Crystal; System; Functional; Remark; Long-range migration enthalpy E_m from the ground-state site, q = +1 [eV]
interstitial hydrogen in amorphous indium hafnium zinc oxide (In:Hf:Zn = 3:1:2); model 3 (145 atoms/cell); HISS; "a learned potential made the glass; the activation energy is too high, to judge by measurements on In-Ga-Zn oxides"; 1.38
low-density a-InGaZnO₄ (4.75 g/cm³) with interstitial H; model 7 (168 atoms/cell); HSE06 (relaxed in HSE06); "a learned potential made the glass; the activation energy is too high, to judge by measurements"; 1.39
interstitial H in amorphous In-Ti oxide (In:Ti = 5:1); 155-atom sample no. 3; HISS; "a learned potential made the glass; the activation energy is too high, to judge by measurements on In-Ga-Zn oxides"; 1.44